Simulation summary

Crystal, System, Functional, Remark, "ΔEFS of an interstitial solute, bulk NiAl site to NiAl fracture surface (negative if bound) [eV]"
H interstitial at the coincidence-site-lattice interface between NiAl(110) and O-terminated α-SiO2(0001) (quartz), "A = 1.74 nm² per solute, coincidence lattice of 15:8 surface meshes, azimuthal rotation 30°, SiO2 strained by 2.9% and 0.8%", DFT (r2SCAN), "not checked against measurements; an idealized interface, with no sites tried inside the SiO2; the partner has distorted; the conductor would break within itself first; the fracture surfaces are metastable; the bare oxygen-rich face may have a lower form", -1.49